Calculated properties

Within r²SCAN+rVV10, Y₄BiAs₃ (P6₃/mmc) is found to have a C_abs/V of a small sphere in water (400–700 nm) of 12 μm²/μm³ and a C_abs/V of a small sphere in water (700–1350 nm) of 6.0 μm²/μm³.
Within DFT-r2SCAN, SrPtZnGe2 (I-4m2) is found to have a C_abs/V of a small sphere in water (400–700 nm) of 14 μm²/μm³ and a C_abs/V of a small sphere in water (700–1350 nm) of 11 μm²/μm³.
ZrCuZn11 (C2/m) was studied in DFT-r2SCAN, where its C_abs/V of a small sphere in water (400–700 nm) equals 10 μm²/μm³ and its C_abs/V of a small sphere in water (700–1350 nm) equals 4.7 μm²/μm³.
BaSr2Mg2 (P4/mbm) was studied in DFT-r2SCAN, where its C_abs/V of a small sphere in water (400–700 nm) equals 36 μm²/μm³ and its C_abs/V of a small sphere in water (700–1350 nm) equals 8.1 μm²/μm³.
Ta₂MnCoIr₂Zn₂ (P-4m2) was studied in DFT-r2SCAN, where its C_abs/V of a small sphere in water (400–700 nm) equals 8.6 μm²/μm³ and its C_abs/V of a small sphere in water (700–1350 nm) equals 4.6 μm²/μm³.
Y₂Pd₂Ga (Immm) was studied in DFT-r2SCAN, where its C_abs/V of a small sphere in water (400–700 nm) equals 26 μm²/μm³ and its C_abs/V of a small sphere in water (700–1350 nm) equals 5.4 μm²/μm³.
Pt₂InGa (P2₁/m) was studied in DFT-r2SCAN, where its C_abs/V of a small sphere in water (400–700 nm) equals 16 μm²/μm³ and its C_abs/V of a small sphere in water (700–1350 nm) equals 7.0 μm²/μm³.
Pa₃Hg (P4/mmm) was studied in DFT-r2SCAN, where its C_abs/V of a small sphere in water (400–700 nm) equals 10 μm²/μm³ and its C_abs/V of a small sphere in water (700–1350 nm) equals 2.9 μm²/μm³.